Calculated properties

r2SCAN+rVV10 predicts that Br$_3$Cl$_3$INb$_3$S (P3m1, No. 156) has a CBM effective mass of 3.80 mₑ.

r2SCAN+rVV10 gives AsBa$_4$OSb (I4mm, No. 107) a CBM effective mass of 0.28 mₑ.

DFT-r2SCAN gives strontium diselenite (SrSe$_2$O$_5$) (P$\bar{1}$, No. 2) a CBM effective mass of 3.60 mₑ.

DFT-r2SCAN predicts that HfO$_6$Sr$_2$Tc (Fm$\bar{3}$m, No. 225) has a CBM effective mass of 0.64 mₑ.